Formula	Symmetry	System	Method	Remark	Result
TiZnIn₂	P4/mmm, no. 123	-	DFT (PBEsol)	-	product of resistivity and electron mean free path, averaged over directions 16.40 10⁻¹⁶ Ω m²; ρ0λ within the basal plane 16.46 10⁻¹⁶ Ω m²; ρλ along the c-axis 16.28 10⁻¹⁶ Ω m²; Poisson's ratio (Hill) 0.253; speed of sound (longitudinal, polycrystalline) 4.680 km s⁻¹; polycrystalline transverse sound velocity 2.692 km s⁻¹
ZrAl₂Ga	P4/mmm, no. 123	-	DFT (PBEsol)	-	product of resistivity and electron mean free path, averaged over directions 9.123 10⁻¹⁶ Ω m²; ρ0λ within the basal plane 9.454 10⁻¹⁶ Ω m²; ρλ along the c-axis 8.527 10⁻¹⁶ Ω m²; Poisson's ratio (Hill) 0.269; speed of sound (longitudinal, polycrystalline) 5.868 km s⁻¹; polycrystalline transverse sound velocity 3.299 km s⁻¹
ZrTiSb2	R-3m	-	DFT (PBEsol)	-	product of resistivity and electron mean free path, averaged over directions 13.24 10⁻¹⁶ Ω m²; ρ0λ within the basal plane 13.71 10⁻¹⁶ Ω m²; ρλ along the c-axis 12.38 10⁻¹⁶ Ω m²; Poisson's ratio (Hill) 0.313; speed of sound (longitudinal, polycrystalline) 4.689 km s⁻¹; polycrystalline transverse sound velocity 2.447 km s⁻¹
Ti2Au3Ag	P4mm	on the lattice of Sc2Au3Ag	DFT (PBEsol)	-	product of resistivity and electron mean free path, averaged over directions 24.70 10⁻¹⁶ Ω m²; ρ0λ within the basal plane 21.29 10⁻¹⁶ Ω m²; ρλ along the c-axis 36.34 10⁻¹⁶ Ω m²
MgY3C	Pm-3m	-	DFT (PBEsol)	-	product of resistivity and electron mean free path, averaged over directions 12.89 10⁻¹⁶ Ω m²; Poisson's ratio (Hill) 0.283; speed of sound (longitudinal, polycrystalline) 5.250 km s⁻¹; polycrystalline transverse sound velocity 2.887 km s⁻¹; Debye characteristic temperature from elastic data 332.3 K
ZrZn₂Sb	I4̄m2, no. 119	-	DFT (PBEsol)	-	product of resistivity and electron mean free path, averaged over directions 17.07 10⁻¹⁶ Ω m²; ρ0λ within the basal plane 15.10 10⁻¹⁶ Ω m²; ρλ along the c-axis 23.12 10⁻¹⁶ Ω m²; Poisson's ratio (Hill) 0.238; speed of sound (longitudinal, polycrystalline) 4.940 km s⁻¹; polycrystalline transverse sound velocity 2.895 km s⁻¹
trigonal BaSi2	P-3m1	-2.25% biaxial strain in the (11-20) plane	DFT-LDA	doubtful	product of resistivity and electron mean free path, averaged over directions 21.36 10⁻¹⁶ Ω m²
MoIr₂Cu	I4/mmm, no. 139	-	DFT (PBEsol)	-	product of resistivity and electron mean free path, averaged over directions 9.423 10⁻¹⁶ Ω m²; ρ0λ within the basal plane 10.59 10⁻¹⁶ Ω m²; ρλ along the c-axis 7.718 10⁻¹⁶ Ω m²; Poisson's ratio (Hill) 0.318; speed of sound (longitudinal, polycrystalline) 5.421 km s⁻¹; polycrystalline transverse sound velocity 2.802 km s⁻¹
Ni₂CuIn	P4/mmm, no. 123	in the Pd₂CuIn lattice	DFT (PBEsol)	-	product of resistivity and electron mean free path, averaged over directions 17.89 10⁻¹⁶ Ω m²; ρ0λ within the basal plane 23.17 10⁻¹⁶ Ω m²; ρλ along the c-axis 12.29 10⁻¹⁶ Ω m²
WIr₂In	P4/mmm, no. 123	-	DFT (PBEsol)	-	product of resistivity and electron mean free path, averaged over directions 9.051 10⁻¹⁶ Ω m²; ρ0λ within the basal plane 9.063 10⁻¹⁶ Ω m²; ρλ along the c-axis 9.028 10⁻¹⁶ Ω m²; Poisson's ratio (Hill) 0.301; speed of sound (longitudinal, polycrystalline) 4.752 km s⁻¹; polycrystalline transverse sound velocity 2.536 km s⁻¹
YScCu	I4mm, no. 107	-	DFT (PBEsol)	-	product of resistivity and electron mean free path, averaged over directions 14.08 10⁻¹⁶ Ω m²; ρ0λ within the basal plane 10.49 10⁻¹⁶ Ω m²; ρλ along the c-axis 44.37 10⁻¹⁶ Ω m²; Poisson's ratio (Hill) 0.292; speed of sound (longitudinal, polycrystalline) 4.580 km s⁻¹; polycrystalline transverse sound velocity 2.483 km s⁻¹
Ti₃Zn₂Ge	P4/mmm, no. 123	-	r2SCAN meta-GGA	-	product of resistivity and electron mean free path, averaged over directions 11.99 10⁻¹⁶ Ω m²; ρ0λ within the basal plane 9.361 10⁻¹⁶ Ω m²; ρλ along the c-axis 27.28 10⁻¹⁶ Ω m²
ZrTaRu	I4mm, no. 107	-	DFT (PBEsol)	-	product of resistivity and electron mean free path, averaged over directions 14.39 10⁻¹⁶ Ω m²; ρ0λ within the basal plane 12.06 10⁻¹⁶ Ω m²; ρλ along the c-axis 23.43 10⁻¹⁶ Ω m²; Poisson's ratio (Hill) 0.298; speed of sound (longitudinal, polycrystalline) 5.188 km s⁻¹; polycrystalline transverse sound velocity 2.780 km s⁻¹
Pd₄CuIn	P3m1, no. 156	-	DFT (PBEsol)	-	product of resistivity and electron mean free path, averaged over directions 10.39 10⁻¹⁶ Ω m²; ρ0λ within the basal plane 8.265 10⁻¹⁶ Ω m²; ρλ along the c-axis 21.39 10⁻¹⁶ Ω m²; Poisson's ratio (Hill) 0.390; speed of sound (longitudinal, polycrystalline) 4.338 km s⁻¹; polycrystalline transverse sound velocity 1.839 km s⁻¹
CaRuAl2	P4/mmm	-	DFT (PBEsol)	-	product of resistivity and electron mean free path, averaged over directions 18.09 10⁻¹⁶ Ω m²; ρ0λ within the basal plane 16.25 10⁻¹⁶ Ω m²; ρλ along the c-axis 23.39 10⁻¹⁶ Ω m²; Poisson's ratio (Hill) 0.212; speed of sound (longitudinal, polycrystalline) 6.272 km s⁻¹; polycrystalline transverse sound velocity 3.792 km s⁻¹
BaMgAg	P-6m2	-	DFT (PBEsol)	-	product of resistivity and electron mean free path, averaged over directions 16.78 10⁻¹⁶ Ω m²; ρ0λ within the basal plane 14.68 10⁻¹⁶ Ω m²; ρλ along the c-axis 23.52 10⁻¹⁶ Ω m²; Poisson's ratio (Hill) 0.365; speed of sound (longitudinal, polycrystalline) 2.799 km s⁻¹; polycrystalline transverse sound velocity 1.292 km s⁻¹
BaCa2Ag	P4/mmm	-	DFT (PBEsol)	-	product of resistivity and electron mean free path, averaged over directions 19.57 10⁻¹⁶ Ω m²; ρ0λ within the basal plane 17.84 10⁻¹⁶ Ω m²; ρλ along the c-axis 24.29 10⁻¹⁶ Ω m²; Poisson's ratio (Hill) 0.263; speed of sound (longitudinal, polycrystalline) 2.997 km s⁻¹; polycrystalline transverse sound velocity 1.701 km s⁻¹
TaPd₂In	P4/mmm, no. 123	-	DFT (PBEsol)	-	product of resistivity and electron mean free path, averaged over directions 8.480 10⁻¹⁶ Ω m²; ρ0λ within the basal plane 7.634 10⁻¹⁶ Ω m²; ρλ along the c-axis 10.89 10⁻¹⁶ Ω m²; Poisson's ratio (Hill) 0.351; speed of sound (longitudinal, polycrystalline) 4.390 km s⁻¹; polycrystalline transverse sound velocity 2.104 km s⁻¹
LaTi2Ga2	I4/mmm	-	r2SCAN meta-GGA	-	product of resistivity and electron mean free path, averaged over directions 14.44 10⁻¹⁶ Ω m²; ρ0λ within the basal plane 18.45 10⁻¹⁶ Ω m²; ρλ along the c-axis 10.07 10⁻¹⁶ Ω m²
CaPdZnGe	R3m, no. 160	-	DFT (PBEsol)	-	product of resistivity and electron mean free path, averaged over directions 14.04 10⁻¹⁶ Ω m²; ρ0λ within the basal plane 12.91 10⁻¹⁶ Ω m²; ρλ along the c-axis 17.04 10⁻¹⁶ Ω m²; Poisson's ratio (Hill) 0.323; speed of sound (longitudinal, polycrystalline) 4.158 km s⁻¹; polycrystalline transverse sound velocity 2.128 km s⁻¹
AgPdGa	P6̄m2, no. 187	-	DFT (PBEsol)	-	product of resistivity and electron mean free path, averaged over directions 9.390 10⁻¹⁶ Ω m²; ρ0λ within the basal plane 8.461 10⁻¹⁶ Ω m²; ρλ along the c-axis 12.04 10⁻¹⁶ Ω m²; Poisson's ratio (Hill) 0.359; speed of sound (longitudinal, polycrystalline) 4.352 km s⁻¹; polycrystalline transverse sound velocity 2.040 km s⁻¹
IrRhCu₂	P4mm, no. 99	-	DFT (PBEsol)	-	product of resistivity and electron mean free path, averaged over directions 8.782 10⁻¹⁶ Ω m²; ρ0λ within the basal plane 8.196 10⁻¹⁶ Ω m²; ρλ along the c-axis 10.25 10⁻¹⁶ Ω m²; Poisson's ratio (Hill) 0.303; speed of sound (longitudinal, polycrystalline) 5.188 km s⁻¹; polycrystalline transverse sound velocity 2.758 km s⁻¹
Ag₂AlIn	R3m, no. 160	-	DFT (PBEsol)	-	product of resistivity and electron mean free path, averaged over directions 9.998 10⁻¹⁶ Ω m²; ρ0λ within the basal plane 9.503 10⁻¹⁶ Ω m²; ρλ along the c-axis 11.16 10⁻¹⁶ Ω m²; Poisson's ratio (Hill) 0.375; speed of sound (longitudinal, polycrystalline) 3.753 km s⁻¹; polycrystalline transverse sound velocity 1.679 km s⁻¹
TiTaWPt	P4mm, no. 99	-	DFT (PBEsol)	-	product of resistivity and electron mean free path, averaged over directions 11.45 10⁻¹⁶ Ω m²; ρ0λ within the basal plane 10.76 10⁻¹⁶ Ω m²; ρλ along the c-axis 13.13 10⁻¹⁶ Ω m²; Poisson's ratio (Hill) 0.364; speed of sound (longitudinal, polycrystalline) 4.543 km s⁻¹; polycrystalline transverse sound velocity 2.102 km s⁻¹